At the r2SCAN+D3(BJ) level, tetragonal GaBiO₂S (space group P4mm) shows an electron effective mass of 0.31 electron masses.
At the DFT (PBEsol) level, trigonal Zn₂NaKSb₂ (space group P3̄m1) shows an electron effective mass of 0.07 electron masses.
At the DFT (r2SCAN) level, tetragonal Ca₃SbBrCl₂ (space group P4/mmm) shows an electron effective mass of 0.42 electron masses.
At the hybrid DFT (HSE06) level, rhombohedral ReZnO₃ (space group R3̄) shows an electron effective mass of 1.28 electron masses.
According to DFT (PBEsol), NaLiSe (space group P4/nmm) has an electron effective mass of 0.23 electron masses.
According to TASK, rhombohedral Al₂GaBN₄ (space group R3m) has an electron effective mass of 0.39 electron masses.
At the SCAN level, trigonal IrAgRb₂Cl₆ (space group P3̄m1) shows an electron effective mass of 1.33 electron masses.
At the mTASK level, tetragonal AlGa₂ScN₄ (space group P4̄2m) shows an electron effective mass of 0.26 electron masses.
At the SG4 level, cubic GaIrZrMg (space group F4̄3m) shows an electron effective mass of 1.48 electron masses.
According to DFT (r2SCAN), NaTlCaS2 (space group C2/m) has an electron effective mass of 0.51 electron masses.
At the TASK level, triclinic GaInCdTe₂S₂ (space group P1) shows an electron effective mass of 0.23 electron masses.
At the hybrid DFT (HSE06) level, hexagonal HgLaMg₂P₃ (space group P6₃/mmc) (remark: doubtful) shows an electron effective mass of 0.54 electron masses.
According to DFT (PBEsol), NaAg3TiSe4 (space group P-43m) has an electron effective mass of 0.57 electron masses.
At the DFT-LDA level, rhombohedral AlYCO (space group R3̄m) shows an electron effective mass of 0.36 electron masses.
At the hybrid DFT (HSE06) level, orthorhombic Mg₄SSeTe₂ (space group Amm2) shows an electron effective mass of 0.25 electron masses.
According to DFT (r2SCAN), orthorhombic IrAsTe (space group Pmn2₁) (remark: doubtful: the gap is so narrow that the bands may be inverted) has an electron effective mass of 0.39 electron masses.
According to DFT (PBEsol), tetragonal La₃O₄I (space group P4/mmm) has an electron effective mass of 2.58 electron masses.
At the DFT (PBEsol) level, KNaLiSb (space group R3m) (remark: doubtful: the gap is so narrow that the bands may be inverted) shows an electron effective mass of 0.09 electron masses.
According to DFT (PBEsol), tetragonal Ga₄Sc₂Ca₄O₁₃ (space group I4̄2m) has an electron effective mass of 0.47 electron masses.
At the DFT-LDA level, cubic ordered Hg₀.₂₅Mg₀.₇₅Se (space group P4̄3m) shows an electron effective mass of 0.12 electron masses.
At the DFT (r2SCAN) level, orthorhombic In₃TlFr₂Cl₆ (space group Amm2) shows an electron effective mass of 0.58 electron masses.
According to HISS, tetragonal ordered Si₀.₁Ge₀.₉ (space group I4̄m2) has an electron effective mass of 0.26 electron masses.
According to DFT (r2SCAN), Pb4Cd2SeS3Te2 (space group Cm) has an electron effective mass of 0.24 electron masses.
At the DFT (PBEsol) level, tetragonal HfGeO₄ (space group I4₁/amd) shows an electron effective mass of 0.44 electron masses.
According to OFR2, Cd4SSeTe2 (space group P3m1) has an electron effective mass of 0.08 electron masses.
At the EV93 level, RaAuSeF (space group P4/nmm) shows an electron effective mass of 0.26 electron masses.
At the DFT-LDA level, orthorhombic SnGeSi₂O₈ (space group Cmm2) shows an electron effective mass of 0.32 electron masses.
At the DFT (PBEsol) level, rhombohedral ScAuO₂ (space group R3̄m) (remark: doubtful) shows an electron effective mass of 0.35 electron masses.
At the DFT (PBEsol) level, monoclinic CsH₂P (space group Cm) shows an electron effective mass of 0.82 electron masses.
At the hybrid DFT (HSE06) level, triclinic SnZnCuLiS₂Se₂ (space group P1) shows an electron effective mass of 0.20 electron masses.
According to TM, rhombohedral CaB₂SiO₆ (space group R3̄) has an electron effective mass of 1.80 electron masses.
According to rVV10, triclinic TaRbOI₃Br (space group P1) (remark: doubtful) has an electron effective mass of 0.98 electron masses.